NH2N(ads) on Ir(111); rev-vdW-DF2; shortest adsorbate-to-substrate N–Ir bond distance 2.02 Å; intra-adsorbate N–N bond length 1.37 Å; nitrogen–hydrogen bond length in the adsorbate 1.02 Å